Simulation summary

interstitial H in amorphous In-Ga-Sn oxide (In:Ga:Sn = 4:1:1), Fermi level at the conduction band minimum, against ½H2 / HSE06 (remark: a learned potential made the glass; not checked against measurements) / standard deviation over samples of the formation energy at the most stable site (charge +1): 0.08 eV / standard deviation over samples of the formation energy at the most stable site (charge -1, counting only the hydride at -1): 0.19 eV